First-principles data

We ran HLE17 on a two-dimensional structure of Zr4S7Se and found that its CBM depth below vacuum is 6.57 eV.

When SnGe (C2/m) is calculated with SG4, the DOS within ~0.4 eV of EF is 0.074 states/eV per atom.

We ran mBEEF on the (0 1 0) facet of EuH2 (europium dihydride) (Pnma) (7.3 Å film) and found that its ionization potential (IP) is 1.97 eV.

We ran MACE-MPA-0 (machine-learned potential) on CdSc2 (Fmmm) and found that its average volume per atom is 23.4 A^3/atom.